manganese titanium sulfide (Mn2TiS4) [Cm], -1.6% (001) biaxial strain; WC; net magnetic moment μ 1.23 μ_B/atom
magnesium copper titanium selenide (MgCu2TiSe4) [I-4]; MACE-MPA-0 (machine-learned potential); C44 20.36 GPa; polycrystalline Poisson's ratio ν (Hill average) 0.364; longitudinal wave speed cL in a polycrystal 4.035 km/s; speed of sound (shear waves, polycrystal) 1.866 km/s; Debye temperature from elastic constants 218.3 K